First-principles data

Formula, System, Functional, Remark, Isotropic ¹¹⁵In HFCC [MHz], Smallest-magnitude principal value of the ¹¹⁵In hyperfine tensor [MHz], ¹¹⁵In hyperfine coupling tensor principal component (intermediate in magnitude) [MHz], ¹¹⁵In HFCC (largest-magnitude principal component) [MHz]
amorphous In-Ga-Zn-O (In:Ga:Zn = 1:3:6), "In atom (neighbours O at 2.07, 2.13, 2.14, 2.16 and 2.18 Å; nearest metal Ga at 3.06 Å; 4.21 Å from the defect) at an O vacancy (charge +1; the missing O was bonded to 1 Ga and 3 Zn; nearest metals Zn at 1.8 Å, Zn at 2.1 Å, Zn at 2.3 Å, Ga at 2.7 Å and Zn at 2.9 Å)", LAK on r2SCAN geometries, not checked against measurements; a learned potential made the glass; the isotropic part lacks core polarization; this form is never the stable one in HSE06, 22.3, 21.5, 21.8, 23.6
amorphous In-Ga-Zn-O (In:Ga:Zn = 5:1:3), "In atom (neighbours O at 2.11, 2.12, 2.12, 2.14 and 2.15 Å; nearest metal Ga at 3.04 Å; 4.42 Å from the defect) at an O vacancy (charge +1; the missing O was bonded to 3 In and 1 Zn; nearest metals Zn at 1.9 Å, In at 2.1 Å, In at 2.2 Å, In at 2.8 Å and Zn at 3.0 Å)", LAK on r2SCAN geometries, not checked against measurements; a learned potential made the glass; it may ionize in a larger cell; the isotropic part lacks core polarization; this form is never the stable one in HSE06, 175, 171, 171, 184
InGaZnO₄ with an amorphous structure, "In atom (neighbours O at 2.02, 2.07, 2.08 and 2.18 Å; nearest metal Ga at 2.98 Å; 1.85 Å from the defect) at an O vacancy holding one H (charge 0; as H on metal; the missing O was bonded to 2 In, 1 Ga and 1 Zn; nearest metals In at 1.9 Å, In at 2.1 Å, Zn at 2.2 Å, Ga at 3.3 Å and Ga at 3.4 Å)", r2SCAN, not checked against measurements; a learned potential made the glass; it may ionize in a larger cell; this method's Ga and In couplings were 30 to 70% too small in two measured radicals; the isotropic part lacks core polarization; this form is never the stable one in HSE06, 391, 364, 370, 439
amorphous In-Ga-Zn-O (In:Ga:Zn = 4:2:3), "In atom (neighbours O at 2.03, 2.08, 2.09 and 2.54 Å; nearest metal Ga at 3.05 Å; 1.94 Å from the defect) with the most spin in its sphere at an O vacancy (charge +1; the missing O was bonded to 2 In and 2 Zn; nearest metals In at 1.9 Å, Zn at 2.2 Å, In at 2.3 Å, Zn at 2.6 Å and In at 3.4 Å)", LAK on r2SCAN geometries, not checked against measurements; a learned potential made the glass; the isotropic part lacks core polarization; this form is never the stable one in HSE06, 2502, 2417, 2422, 2666
amorphous In-Ga-Zn oxide (In:Ga:Zn = 2:1:3), "In atom (neighbours O at 2.08, 2.09, 2.13, 2.14, 2.33 and 2.64 Å; nearest metal Ga at 3.02 Å; 4.97 Å from the defect) at an O vacancy (charge +1; the missing O was bonded to 1 In and 2 Zn; nearest metals Zn at 1.6 Å, In at 2.0 Å, Zn at 2.5 Å, Zn at 3.3 Å and Zn at 3.4 Å)", LAK on r2SCAN geometries, not checked against measurements; a learned potential made the glass; the structure isn't a minimum in HSE06; it may ionize in a larger cell; the isotropic part lacks core polarization; this form is never the stable one in HSE06, 74.4, 72.0, 72.5, 78.7
amorphous In-Zn oxide (In:Zn = 1:1), "In atom (neighbours O at 2.04, 2.11, 2.12, 2.27 and 2.40 Å; nearest metal Zn at 3.27 Å; 5.8 Å from the defect) at an O vacancy (charge +1; the missing O was bonded to 1 In and 3 Zn; nearest metals In at 1.8 Å, Zn at 1.9 Å, Zn at 2.2 Å, Zn at 2.6 Å and Zn at 3.3 Å)", LAK on r2SCAN geometries, not checked against measurements; a learned potential made the glass; it may ionize in a larger cell; the isotropic part lacks core polarization; this form is never the stable one in HSE06, 49.8, 49.0, 49.0, 51.4
amorphous In-Ga-Zn oxide (In:Ga:Zn = 3:1:1), "In atom (neighbours O at 2.05, 2.14, 2.19 and 2.30 Å; nearest metal Zn at 3.01 Å; 2.12 Å from the defect) with the most spin in its sphere at an O vacancy (charge +1; the missing O was bonded to 4 In; nearest metals In at 2.1 Å, In at 2.2 Å, In at 2.5 Å, In at 2.6 Å and In at 3.6 Å)", r2SCAN, not checked against measurements; a learned potential made the glass; the structure isn't a minimum in HSE06; this method's Ga and In couplings were 30 to 70% too small in two measured radicals; the isotropic part lacks core polarization; this form is never the stable one in HSE06, 2040, 1968, 1972, 2180
amorphous In-Ga-Zn-O (In:Ga:Zn = 3:1:2), "In atom (neighbours O at 2.05, 2.13, 2.17 and 2.18 Å; H at 1.84 Å; nearest metal Zn at 3.05 Å; 1.84 Å from the defect) at an O vacancy holding one H (charge 0; as H on metal; the missing O was bonded to 3 In; nearest metals In at 2.0 Å, In at 2.2 Å, In at 2.4 Å, Zn at 3.4 Å and Zn at 3.5 Å)", HSE06 on r2SCAN geometries, not checked against measurements; a learned potential made the glass; it may ionize in a larger cell; this method's Ga and In couplings were 30 to 70% too small in two measured radicals; the isotropic part lacks core polarization; this form is never the stable one in HSE06, 840, 809, 809, 901
amorphous InGaO_x (In/Ga = 2/1), "In atom (neighbours O at 1.95, 2.03, 2.04 and 2.07 Å; nearest metal In at 3.12 Å; 4.68 Å from the defect) at an O vacancy (charge +1; the missing O was bonded to 2 In and 1 Ga; nearest metals Ga at 1.9 Å, In at 2.0 Å, In at 2.7 Å, In at 3.3 Å and In at 3.5 Å)", HSE06 on r2SCAN geometries, not checked against measurements; a learned potential made the glass; it may ionize in a larger cell; this method's Ga and In couplings were 30 to 70% too small in two measured radicals; the isotropic part lacks core polarization; this form is never the stable one in HSE06, 50.0, 48.7, 49.2, 52.1
amorphous In-Ga-Zn-O (In:Ga:Zn = 1:1:2), "In atom (neighbours O at 2.10, 2.11, 2.13, 2.16 and 2.18 Å; nearest metal Zn at 3.04 Å; 4.44 Å from the defect) at an O vacancy (charge +1; the missing O was bonded to 2 In and 2 Zn; nearest metals Zn at 1.8 Å, In at 2.2 Å, In at 2.5 Å, Zn at 2.6 Å and Ga at 3.3 Å)", LAK on r2SCAN geometries, not checked against measurements; a learned potential made the glass; the isotropic part lacks core polarization; this form is never the stable one in HSE06, 54.0, 52.8, 53.0, 56.0
amorphous InGaO_x (In/Ga = 1/1), "In atom (neighbours O at 2.09, 2.11, 2.16, 2.18 and 2.28 Å; H at 2.44 Å; nearest metal Ga at 3.14 Å; 2.11 Å from the defect) at an O vacancy holding two H (charge +1; as H2; the missing O was bonded to 1 In and 2 Ga; nearest metals Ga at 1.8 Å, In at 2.1 Å, Ga at 3.0 Å, Ga at 3.0 Å and Ga at 3.2 Å)", LAK on r2SCAN geometries, not checked against measurements; a learned potential made the glass; it may ionize in a larger cell; the isotropic part lacks core polarization; this form is never the stable one in HSE06, 1071, 1026, 1031, 1155
amorphous InGaO_x (In/Ga = 1/2), "In atom (neighbours O at 2.09, 2.10, 2.16, 2.16 and 2.19 Å; nearest metal Ga at 3.33 Å; 4.75 Å from the defect) at an O vacancy (charge +1; the missing O was bonded to 1 In and 2 Ga; nearest metals Ga at 1.8 Å, Ga at 1.9 Å, In at 2.0 Å, Ga at 3.0 Å and Ga at 3.3 Å)", HSE06 on r2SCAN geometries, not checked against measurements; a learned potential made the glass; this method's Ga and In couplings were 30 to 70% too small in two measured radicals; the isotropic part lacks core polarization; this form is never the stable one in HSE06, 65.5, 64.1, 64.4, 68.1